First-principles data

Task: estimate the r2SCAN on HSE06 geometries result for the Fe(Ga)–Al(Ga) complex in wurtzite gallium(III) nitride (P6₃mc) (charge 0, spin 5/2, about C1 symmetry, nucleus: Ga with 4 N at 1.94 to 1.95 Å, 3.2 Å from the atom with the most spin, mean of 2 alike) (remark: the sign means little, as η is near 1).
Answer: ⁶⁹Ga quadrupole coupling constant 1.67 MHz